## Ge on the Ga site at the 180° domain boundary on the (10-10) plane in wurtzite GaN, zigzag inversion domain boundary (IDB*), charge state q = +1, one defect per 99 Å² of wall
r²SCAN+rVV10 results
shortest bond of Ge (at its best place at the wall): 1.86 Å
Bader charge of Ge (at its best place at the wall): 2.09 e
shortest bond of Ge (in its preferred domain): 1.88 Å
Bader charge of Ge (in its preferred domain): 2.07 e

## Ge on the Al site at the 180° domain boundary on the (11-20) plane in wurtzite AlN, one defect of charge +1 per 107 Å² of armchair inversion boundary
r²SCAN+rVV10 results
shortest bond of Ge (at its best place at the wall): 1.87 Å
Bader charge of Ge (at its best place at the wall): 2.08 e
shortest bond of Ge (in its preferred domain): 1.87 Å
Bader charge of Ge (in its preferred domain): 2.08 e